Computed values

Ta2AlC in P63/mmc, Y migration by the vacancy mechanism, starting from Y on Al's site and a vacancy of Al, whose lowest pair has Y moved to Ta's site / r²SCAN / magnetic moment of Y at the transition state: 0 Bohr magnetons / defect relaxation volume in the saddle-point configuration: 13.3 Å³ / d_min(Y-Ta) at the TS: 2.90 Å / d_min(Y-Al) at the TS: 3.01 Å
Zr in P6₃/mmc, Y on a lattice site / r²SCAN / Y magnetic moment: 0 Bohr magnetons / Ω_rel: 6.5 Å³ / nearest Y–Zr separation: 3.24 Å